Simulation summary

DFT-HSE06 gives Be3SiB2 (space group Pnma) a calculated E_gap of 0.22 eV.
r²SCAN+U gives ZrNi3O5 (space group Pca2_1) a calculated E_gap of 3.47 eV.
DFT-HSE06 predicts that CrAuS2 (space group P6_3/mmc) has a calculated E_gap of 1.89 eV.
r²SCAN+rVV10 gives RhZrTe4 (space group P2/c) a calculated E_gap of 0.00 eV.
Experimentally, Ca3N2 (Ia-3) has a band gap of 1.55 eV (α, anti-bixbyite). r²SCANh predicts that alpha-calcium nitride has a calculated E_gap of 2.11 eV.
DFT-r2SCAN predicts that Ni3N (space group P6322) has a calculated E_gap of 0.00 eV.
DFT-r2SCAN predicts that Sc9C2S8 (space group P-1) has a calculated E_gap of 0.00 eV.
r²SCAN+rVV10 gives BeLi2GeO4 (space group C222_1) a calculated E_gap of 5.13 eV.
r²SCAN+rVV10 predicts that HfAuBiTe4 (space group Cm) has a calculated E_gap of 0.45 eV.
r²SCAN+U gives VMnO4 (space group C2/c) a calculated E_gap of 1.40 eV.
DFT-r2SCAN gives LiSi2B (space group P4_2/nmc) a calculated E_gap of 1.30 eV.
DFT-r2SCAN predicts that Ga3LaN4 (space group P3_121) (NM calculation) has a calculated E_gap of 2.02 eV.
DFT-r2SCAN gives ZrLa2O5 (space group R3m) a calculated E_gap of 3.24 eV.
DFT-HSE06 gives Al4AcLa3O12 (space group I4/mmm) a calculated E_gap of 5.04 eV.
DFT-r2SCAN predicts that Fe4LaSi2 (space group I4/mcm) has a calculated E_gap of 0.00 eV.
r²SCAN+U predicts that Fe3RuO6 (space group Ia-3) has a calculated E_gap of 0.48 eV.